First-principles data

* In_6 cluster on monolayer WSe₂, lowest form found, unreacted with the surface: rev-vdW-DF2 (remark: the same calculation in r2SCAN+rVV10 missed its lab check) binding energy per atom against isolated adatoms (positive if bound) 0.78 eV, binding energy per atom against free atoms (positive if bound) 1.72 eV, energy to split into adsorbed clusters of 4 and 2 atoms 1.50 eV, energy to split into adsorbed clusters of 3 and 3 atoms 2.08 eV
* TaC (space group Fm-3m), Mn migration by the interstitial mechanism: r2SCAN Bader charge of Mn (at the transition state) 0.28 e, magnetic moment of Mn (at the transition state) 0.0 μB, relaxation volume (at the transition state) 17.4 Å³, shortest Mn-C distance (at the transition state) 1.83 Å, shortest Mn-Ta distance (at the transition state) 2.00 Å
* m-phase HfO₂(001) contacted on both sides by TaC(001), O atom (bonded to 3 Hf at 2.04 to 2.14 Å; 4.7 Å into the monoclinic HfO2(001) from the electrode's outer plane) in a stack: r2SCAN (remark: one small model of the interface) Bader charge of O (ground state) -1.32 e, gain of electrons on the atom with a core hole (in the bands within about 1 eV of the Fermi level) 0.01
* Ni2B (space group I4/mcm), r2SCAN structure: LAK mean Fermi velocity 4.03 ×10⁵ m/s
* a-InGaZnO (In:Ga:Zn = 1:2:1), O atom (bonded to 1 In and 2 Ga; 2.98 Å from the defect) at an O vacancy (charge +2; the missing O was bonded to 1 In and 2 Ga; nearest metals Ga at 2.1 Å, In at 2.4 Å, Ga at 2.5 Å, Ga at 3.2 Å and Ga at 3.4 Å): LAK on r2SCAN geometries (remark: such values missed their lab check; a learned potential made the glass) quadrupole coupling C_Q of ¹⁷O 5.36 MHz
* monoclinic gallium oxide, complex formed by hydrogen in an interstitial position and hydrogen in an interstitial position, charge 0, Cs symmetry, local vibrational mode: the 3rd highest of 4, mainly a rattling of the whole H2 molecule: r2SCAN (remark: the structure may be metastable in r2SCAN) harmonic wavenumber 956 cm-1
* bare Ir(111), I atom (in I2Ti; bonded to Ti, and to Ir of the surface; one of 2 alike) of reacted TiI4 (split into I2Ti (on Ir) and 2 × I (on Ir)), coverage 0.98 per nm²: RPBE ΔSCF on r2SCAN+rVV10 geometries (remark: not checked against measurements; other products may be lower) core-level I 3d5/2 binding-energy shift (relative to I bonded to Ti in gaseous titanium tetraiodide, after adding the adsorbate-free surface's work function) -1.17 eV
* gaseous CrCl2: PBE0-D3(BJ) dipole moment 2.44 D, HOMO energy -7.72 eV, calculated HOMO-LUMO gap 3.69 eV, zero-point energy 5.4 kJ/mol, standard entropy at 298 K 306 J/(mol K), harmonic wavenumber of the strongest infrared band 487 cm-1
* a free-standing (110) film of 4 cation layers cut from rutile (P42/mnm) TiO2, 2×1 cell, with 2 HCl taken up on each face per 38 Å² cell: r2SCAN+rVV10 (remark: not checked against measurements) mean cation Bader charge in cation layer 1 (counted from the surface, mean of both faces) 2.32 e, mean cation Bader charge in cation layer 2 (counted from the surface, mean of both faces) 2.36 e
* PbH⁻ → H⁻ + Pb (gas phase): ωB97M-V//ωB97X-D3(BJ) (remark: not checked against measurements; an atom's spin-orbit lowering may be too small) dissociation energy at 0 K 2.00 eV
* initially bare Si(111), with adatoms and rest atoms (2×2), after adsorbing 2.6 H per nm², 1.53 nm² cell: HSE06//r2SCAN+rVV10 (remark: a rebuilt layer, which a real surface needn't reach; r2SCAN+rVV10 missed its lab check on level shifts) shift of the vacuum level from the unmodified surface (against the potential deep in the slab) -0.19 eV
* stack of α-In2Se3 (fourfold side down), α-In2Se3 (fourfold side up) and α-In2Se3 (fourfold side down) (bottom to top) in AbBcA BaCcB CaAbC stacking, sites lettered from the bottom, anions in capitals: LDA (remark: not checked against measurements) valence band maximum relative to the vacuum above -6.394 eV, conduction band minimum relative to the vacuum above -6.054 eV
* beta-silicon nitride, osmium dopant on a silicon site, net spin 0 μB at charge -2 and 1 μB at charge -3: HSE06 + one-dimensional multiphonon theory (remark: one charge is never the lowest (negative U); the spin is unsure; the repulsion is overstated; depends on where the coupling is taken; such values missed their lab check badly, and real capture can be far faster) direct multiphonon capture cross-section at 300 K (electron capture at charge -2) 6.7e-22 cm², direct multiphonon capture cross-section at 150 K (electron capture at charge -2) 1.5e-23 cm², direct multiphonon capture cross-section at 450 K (electron capture at charge -2) 5.1e-21 cm², direct multiphonon capture coefficient at 300 K (electron capture at charge -2) 9.2e-15 cm³/s, activation energy of the capture cross-section near 300 K (electron capture at charge -2) 0.13 eV
* a-InGaZnO₄ cooled at a rate of 270 × 10¹² K/s, O atom (bonded to 2 In and 2 Zn; 3.37 Å from the defect) at an O vacancy holding one H (charge +1; as H on metal; the missing O was bonded to 2 In and 1 Zn; nearest metals Zn at 1.9 Å, In at 2.1 Å, In at 2.3 Å, Ga at 3.2 Å and Ga at 3.3 Å): r2SCAN (remark: such values missed their lab check; a learned potential made the glass) quadrupole coupling C_Q of ¹⁷O 2.93 MHz, field-gradient asymmetry η 0.71
* gas-phase dissociation AlMe(PH3)⁻ → Al(PH3) + CH3⁻: ωB97M-V//ωB97X-D3(BJ) (remark: not checked against measurements; more diffuse functions might bind the anion more; the ion is at best metastable) dissociation energy at 0 K 2.82 eV
* gas-phase dissociative electron attachment e⁻ + InH3(NHMe2) → InH2(NHMe2)⁻ (as loosely held pieces) + H: r2SCAN-D4//ωB97X-D3(BJ) (remark: not checked against measurements) thermochemical threshold energy at 0 K 2.21 eV
* unmodified copper (111), ordered monolayer of the carboxylic acid C12H22O2 (R-COOH → RCOO* + ½ H2, R = undec-10-enyl): BEEF-vdW on rev-vdW-DF2 geometries (remark: not checked against measurements; a small difference, which magnifies errors) reaction energy per added molecule (on going from 3.64 to 4.55 per nm², negative if favourable) -1.0 eV, reaction energy per added molecule (on going from 4.55 to 5.21 per nm², negative if favourable) -0.1 eV
* Al2O3 on Al0.25Ga0.75N(0001), Al atom (bonded to 4 O at 1.73 to 1.80 Å; 2.5 Å from the defect's centre; 4.2 Å into the amorphous Al2O3 from the interface at the N face (000-1) of Al0.25Ga0.75N) at an O vacancy (charge +2; 3.2 Å into the amorphous Al2O3 from the interface at the N face (000-1) of Al0.25Ga0.75N) in a stack: HSE06 ΔSCF (remark: atoms' shifts narrowly missed their lab check; one small model of the interface; the glass has partly ordered; includes a wider rearrangement of the stack; atoms move off their sites; the frozen core made Al's shifts 12% off in test molecules; includes this model's interface dipole) core-level Al 2p binding-energy shift (relative to the mean line inside the Al0.25Ga0.75N without the defect) 2.04 eV
* SiC (space group P63mc), Al on C's site at the single Shockley stacking fault (3,1) on (0001), 4H polytype, Zhdanov numbers counted towards the Si face, charge -1: PBEsol on rescaled r2SCAN geometries (VASP) (remark: not checked against measurements; uncertain by about 0.005 eV from the potential step across the fault) segregation energy (on the site nearest the fault plane, negative if bound, from the bulk's cubic site, from the side of the polar fault on which the guest's energy is lower) -0.087 eV
* gas-phase dissociative electron attachment e⁻ + Cu(OH)(dmap) → Cu(dmap)⁻ + OH, dmap: 1-dimethylamino-2-propoxo: B2GP-PLYP-D3(BJ)//ωB97X-D3(BJ) (remark: not checked against measurements) thermochemical threshold energy at 0 K 2.39 eV
* gas-phase oxidative addition Rh(C2H4)Cp + H2O → RhH(C2H4)Cp(OH): ωB97X-D3(BJ) Hirshfeld charge on the Rh in the product 0.41 e
* antipolar orthorhombic HfO₂ (Pbca) with 6.25 cat.% Gd, 6.25 cat.% Sc and charge-compensating oxygen vacancies (3.12% of O sites), stress-free, one quasi-random Hf28Gd2Sc2O62 cell: r2SCAN+rVV10 (remark: not checked against measurements) energy relative to the polar Pca21 phase -9.9 meV per formula unit
* gas-phase reaction Cu(nacnac)(NMe3) → Cu(nacnac) + NMe3, nacnac: N,N'-dimethyl-2,4-pentanediiminato: CCSD(T)//PBE0-D3(BJ) bond dissociation enthalpy at 298 K 86.6 kJ/mol
* an isolated pair of neutral N and O atoms, lowest electronic state found, spin-unrestricted: scalar-relativistic r2SCAN net number of unpaired spins (0.25 Å apart) 3, net number of unpaired spins (0.3 Å apart) 3, net number of unpaired spins (0.35 Å apart) 1, net number of unpaired spins (0.4 Å apart) 1, net number of unpaired spins (0.45 Å apart) 1, net number of unpaired spins (0.5 Å apart) 1